DFT results

crystal & symmetry & system & functional & result \\
\hline
GaAl2As3 & Imm2 & at 3 GPa & HSE06 & calculated band gap 2.04 eV \\
FrRbCuAgTe2 & C2/m & - & PET-MAD-S 1.6 (machine-learned potential) & energy of formation -0.71 eV/atom \\
AuGaTe2 & P1 & +1% biaxial strain in the (001) plane & rVV10 & volume 30.8 Å³/atom \\
SrPdAs & P6$_3$/mmc & constrained to the SrPdP lattice & r2SCAN+SOC & density of states within about 0.2 eV of the Fermi level 0.499 states/eV per atom \\